DFT results

[transition-state theory on r2SCAN+rVV10] SiOCH, modeled as methylated amorphous SiO2 with 2.8 Si-CH3 and 1.4 OH per nm², reaction O-H* + HfCp2Cl2 → O-Hf(C5H5)Cl2* + CpH (HfCp2Cl2 = dichlorobis(cyclopentadienyl)hafnium), 1.45 nm² cell, gas at 10 Pa (remark: this method missed its lab check on sticking probabilities; a lower path may exist; one patch of a glass that a learned potential made; the slab may have a lower form; with estimated vibrations): log10(net TOF / s⁻¹) at 150 °C, without competing reactions = -6.6, log10(net TOF / s⁻¹) at 250 °C, without competing reactions = -5.8, log10(net TOF / s⁻¹) at 350 °C, without competing reactions = -5.3, log10(net TOF / s⁻¹) at 450 °C, without competing reactions = -4.9